the gas-phase ion-pair formation e⁻ + CuF(NH2) → Cu(NH2)⁺ + F⁻ + e⁻ | CCSD(T)//ωB97X-D3(BJ) (remark: not checked against measurements) | minimum energy thermochemically required for the reaction at 0 K 8.77 eV
gas-phase electron-impact dissociative ionization TiCl₃(O₂CH) + e⁻ → Cl⁺ + TiCl₂(O₂CH) + 2e⁻ | r2SCAN-D4//ωB97X-D3(BJ) (remark: not checked against measurements) | minimum energy thermochemically required for the reaction at 0 K 16.66 eV
gas-phase dissociative electron attachment e⁻ + InMe2(SiMe3) → InMe2⁻ + SiMe3 | ωB97M-V//ωB97X-D3(BJ) (remark: not checked against measurements) | minimum energy thermochemically required for the reaction at 0 K 1.48 eV
the gas-phase dissociative ionization e⁻ + butyrolactone → C4H5O2⁺ (SMILES O=C1[CH]CCO1) (rearranged) + H + 2 e⁻, parent molecule: γ-butyrolactone | B2GP-PLYP-D3(BJ)//ωB97X-D3(BJ) (remark: this method's mean absolute error is over its lab check's limit) | minimum energy thermochemically required for the reaction at 0 K 12.43 eV
gas-phase dissociative electron attachment e⁻ + SiMe2(OMe) → SiMe(OMe) + CH3⁻ | r2SCAN-D4//ωB97X-D3(BJ) (remark: not checked against measurements) | minimum energy thermochemically required for the reaction at 0 K 2.42 eV
the gas-phase dissociative ionization e⁻ + Ge(iPr)Cl3 → Ge(iPr)Cl2 + Cl⁺ + 2 e⁻ | r2SCAN-D4//ωB97X-D3(BJ) (remark: not checked against measurements) | minimum energy thermochemically required for the reaction at 0 K 16.96 eV
the gas-phase dissociative ionization e⁻ + ReO2H → ReO2⁺ + H + 2 e⁻ | PBE0-D3(BJ)//ωB97X-D3(BJ) (remark: not checked against measurements; a ground state's spin is unsure) | minimum energy thermochemically required for the reaction at 0 K 12.51 eV
electron ionization of gaseous C₂F₃Br with neutral loss of CFBr to leave CF₂⁺ and 2 free electrons, parent molecule: bromotrifluoroethylene | B2GP-PLYP-D3(BJ)//ωB97X-D3(BJ) (remark: this method's mean absolute error is over its lab check's limit) | minimum energy thermochemically required for the reaction at 0 K 14.92 eV
the gas-phase dissociative ionization e⁻ + SiCl2(OiPr) → SiCl2 + OiPr⁺ (rearranged) + 2 e⁻ | PBE0-D3(BJ)//ωB97X-D3(BJ) (remark: not checked against measurements) | minimum energy thermochemically required for the reaction at 0 K 8.76 eV
the gas-phase dissociative electron attachment e⁻ + ZrCl3(OAc) → ZrCl3 + OAc⁻ | PBE0-D3(BJ)//ωB97X-D3(BJ) (remark: not checked against measurements) | minimum energy thermochemically required for the reaction at 0 K 2.09 eV
reaction HfCl₂(NH₃)(g) + e⁻ → HfCl(NH₃)(g) + Cl⁻(g) | PBE0-D3(BJ)//ωB97X-D3(BJ) (remark: not checked against measurements) | minimum energy thermochemically required for the reaction at 0 K 1.47 eV
the gas-phase dissociative ionization e⁻ + GeH2Cl2 → GeHCl2 + H⁺ + 2 e⁻ | CCSD(T)//ωB97X-D3(BJ) (remark: not checked against measurements) | minimum energy thermochemically required for the reaction at 0 K 17.08 eV
gas-phase DI process e⁻ + MoCl₅(NH₂) → 2e⁻ + MoCl₅⁺ + NH₂ | ωB97M-V//ωB97X-D3(BJ) (remark: not checked against measurements) | minimum energy thermochemically required for the reaction at 0 K 10.70 eV
the gas-phase ion-pair formation e⁻ + InMe2(NHMe) → InMe(NHMe)⁺ + CH3⁻ + e⁻ | PBE0-D3(BJ)//ωB97X-D3(BJ) (remark: not checked against measurements) | minimum energy thermochemically required for the reaction at 0 K 8.83 eV
the gas-phase dissociative electron attachment e⁻ + Ti(MeCp)Cl3 → Ti(MeCp)Cl2 + Cl⁻ | r2SCAN-D4//ωB97X-D3(BJ) (remark: not checked against measurements) | minimum energy thermochemically required for the reaction at 0 K 0.32 eV
gas-phase ion-pair formation e⁻ + WOCl4(NHMe2) → WOCl3(NHMe2)⁺ + Cl⁻ + e⁻ | B2GP-PLYP-D3(BJ)//ωB97X-D3(BJ) (remark: not checked against measurements) | minimum energy thermochemically required for the reaction at 0 K 6.40 eV
dissociative electron capture by Ti(NH₂) to form Ti + NH₂⁻ in the gas phase | CCSD(T)//ωB97X-D3(BJ) (remark: not checked against measurements; a ground state's spin is unsure) | minimum energy thermochemically required for the reaction at 0 K 2.53 eV
the gas-phase ion-pair formation e⁻ + RuH(CO) → Ru(CO)⁺ + H⁻ + e⁻ | CCSD(T)//ωB97X-D3(BJ) (remark: not checked against measurements) | minimum energy thermochemically required for the reaction at 0 K 9.68 eV
gas-phase dissociative ionization e⁻ + InH(OMe)2 → In(OMe)2 + H⁺ + 2 e⁻ | PBE0-D3(BJ)//ωB97X-D3(BJ) (remark: not checked against measurements) | minimum energy thermochemically required for the reaction at 0 K 16.34 eV
gas-phase dissociative ionization e⁻ + AsH2(OiPr) → AsH(OiPr) + H⁺ + 2 e⁻ | PBE0-D3(BJ)//ωB97X-D3(BJ) (remark: not checked against measurements) | minimum energy thermochemically required for the reaction at 0 K 16.46 eV
the gas-phase ion-pair formation e⁻ + TeH(tBu) → Te(tBu)⁺ + H⁻ + e⁻ | B2GP-PLYP-D3(BJ)//ωB97X-D3(BJ) (remark: not checked against measurements) | minimum energy thermochemically required for the reaction at 0 K 10.03 eV
gas-phase dissociative ionization e⁻ + AlMe2(OEt) → AlMe2 + OEt⁺ (rearranged) + 2 e⁻ | B2GP-PLYP-D3(BJ)//ωB97X-D3(BJ) (remark: not checked against measurements) | minimum energy thermochemically required for the reaction at 0 K 11.29 eV
gas-phase DEA channel CF₃NF₂ + e⁻ → NF₂CF₂⁻ (rearranged) + F, parent molecule: pentafluoromethylamine | ωB97M-V//ωB97X-D3(BJ) (remark: not checked against measurements) | minimum energy thermochemically required for the reaction at 0 K 0.08 eV
dissociative attachment process e + IrO₂Cl₂ → O + IrOCl₂⁻ in the gas phase | CCSD(T)//ωB97X-D3(BJ) (remark: not checked against measurements; a large triples correction) | minimum energy thermochemically required for the reaction at 0 K 0.38 eV